First-principles data

compound, space group, system, theory, remark, result
W3Mo2Ge2Si8, C2/m, -, HSE06, -, DOS within ~0.4 eV of EF 0.069 states/eV per atom
tetragonal Ga2Ag2Ca, P4/nmm, "neutral vacant gallium site (4-fold site), 30 atoms per supercell, pure elements as reference", r2SCAN+SOC, doubtful: it includes the strain energy of another functional's geometry, ΔEf 0.92 eV
orthorhombic Ga5In2As2Sb5, Imm2, "neutral arsenic-on-antimony antisite defect (next to 4 Ga), 28-atom supercell", r2SCAN, -, "avg. 1NN radial relaxation around the defect (+ outward, − inward) -0.126 angstrom; maximum atomic displacement in the host lattice 0.136 angstrom"
tetragonal MoCs2Cl4Br2, I4/mmm, "potassium replacing cesium, 1/8 substitution", r2SCANh, doubtful, computed widest band gap in the vicinity of the Fermi level 1.108 eV
orthorhombic ZrGeSSe3, Cmc2_1, "tantalum replacing zirconium, 1/6 substitution", LDA, doubtful: it includes the strain energy of another functional's geometry, substitution energy 2.41 eV
tetragonal Nb2ZrHfSi2, I4mm, "germanium replacing silicon (next to 4 Hf, 4 Nb and 1 Zr), 1/10 substitution", PBEsol, -, substitution energy 0.15 eV
RhCoP, P4/nmm, "(101) surface, 9.0 Å film", LDA, -, net magnetic moment μ 0.11 μB/atom
hexagonal Bi3CuLa5, P6_3/mcm, "gadolinium replacing lanthanum (8-fold site), 1/20 substitution", r2SCAN, "doubtful: the cells may be in different spin or electronic states, so their differences needn't come from the stated change", DOS within ~0.4 eV of EF 0.800 states/eV per atom; net spin magnetization integrated over the cell 20.23 μB
tetragonal Ir3Zr2Mg, P4/mmm, "nickel replacing iridium (next to 6 Ir, 4 Mg and 4 Zr), 1/12 substitution", TM, doubtful: it includes the strain energy of another functional's geometry, substitution energy 0.88 eV
hexagonal Bi2Ca3Sb, P6_3/mcm, -, MACE-MPA-0 (machine-learned potential), -, formation energy -0.83 eV atom⁻¹
monoclinic ZrSSe, P2/m, "sheet, 1 ML", rVV10, -, ionization potential (IP) 5.98 eV
orthorhombic Al3Ni5, Cmmm, "iron replacing aluminum (next to 4 Al and 8 Ni), 1/12 substitution", PBEsol, -, DOS within ~0.4 eV of EF 0.493 states/eV per atom; spin polarization near the Fermi level -16.28 %; net spin magnetization integrated over the cell 2.884 μB; largest local spin magnetic moment μ_spin 2.598 μB
(010) monoclinic RhRu5 surface, Cm, 8.1 Å thick, r2SCAN, -, surface energy 3.51 J m-2
(110) B2 GaRh surface, Pm-3m, 6.4 Å thick, MACE-MPA-0 (machine-learned potential), -, surface energy 1.23 J m-2
Ba2GaAl, R3m, "neutral Ga vacancy, 28-atom cell, from the pure elements", r2SCAN+rVV10, doubtful: it includes the strain energy of another functional's geometry, ΔEf 2.37 eV
TiPd2, I4/mmm, "Cu substituting for Ti, 1 in 9", r2SCAN, -, "lattice parameter a 3.213 angstrom; c-axis length 8.760 angstrom; doped-site bond distance d_avg, averaged over the 14 nearest neighbours 2.861 angstrom; ΔV/V (per-atom volumes) -1.012 %"
CsRbAgSb, P21/m, "neutral Ag interstitial, 32-atom cell, from the pure elements", PBEsol, "doubtful: the cell, or its vacuum, may be too small for this result", ΔEf 1.58 eV
trigonal Zn2Ag2Sr3P4, P-3m1, "neutral vacant phosphorus site (4-fold site), 33 atoms per supercell, pure elements as reference", optPBE-vdW, doubtful: it includes the strain energy of another functional's geometry, ΔEf 2.73 eV
trigonal TiTl2LiCl6, P-3m1, -, PET-OMat-S (machine-learned potential), -, c11 21.00 GPa; c12 7.47 GPa; c13 0.30 GPa; c33 26.11 GPa; c44 -0.79 GPa
monoclinic Sn2Si7C3, Cm, -, MS2, doubtful: it includes the strain energy of another functional's geometry, formation energy 0.45 eV atom⁻¹
tetragonal Ga2MoTi2, P4/mbm, -, HSE06, doubtful: it includes the strain energy of another functional's geometry, formation energy -0.38 eV atom⁻¹
Pt5Ti, -, "(100) film, thickness ≈ 10 Å, Co substituted for the outermost Pt", PBEsol, doubtful, net magnetic moment μ 0.52 μB/atom
trigonal HgCd5S3Se3, P3m1, "neutral vacant selenium site (next to 1 Cd and 3 Hg), 48 atoms per supercell, pure elements as reference", PBEsol, -, ΔEf 1.85 eV
IrNi7, Fm-3m, "In substituting for Ir, 1 in 4", PET-OMat-S (machine-learned potential), -, substitution energy 0.00 eV
(10-10) rhombohedral AlZn2Y4Mg surface, R-3m, 5.9 Å thick, HSEsol, doubtful: it includes the strain energy of another functional's geometry, surface energy 1.30 J m-2
monoclinic Al2Ga4N3P3, P2, "zinc replacing aluminum (site 1 of 2), 1/8 substitution", r2SCAN-L, doubtful: it includes the strain energy of another functional's geometry, substitution energy 1.74 eV
Sn2Ge3C, Imm2, -, PBEsol, -, Debye temperature (elastic) 307.1 K
rhombohedral Zn2Cd5S6Se, R3m, "neutral vacant cadmium site (site 2 of 5), 42-atom supercell", HSE06, "doubtful: the moment doesn't fit the electron count, so bands are partly filled on this k-mesh", computed widest band gap in the vicinity of the Fermi level 1.723 eV; computed occupied-unoccupied gap 0.000 eV; net spin magnetization integrated over the cell 1 μB; largest local spin magnetic moment μ_spin 0.181 μB
Ba2InO3Br, P4/nmm, "neutral O vacancy (next to 2 In), 28-atom cell, from the pure elements", MACE-MPA-0+D3(BJ) (machine-learned potential), -, ΔEf 4.34 eV
tetragonal Zn4AgBa2Ge3, P-4m2, "magnesium replacing silver, 1/4 substitution", PET-OMat-S (machine-learned potential), -, substitution energy 0.01 eV
K4AgCl5, I4, "(100) surface, 4.8 Å film", HSE06, -, ionization potential (IP) 5.95 eV
Ta5W2VC8, Cm, "neutral C vacancy (next to 6 Ta), 48-atom cell", r2SCAN, -, DOS within ~0.4 eV of EF 0.355 states/eV per atom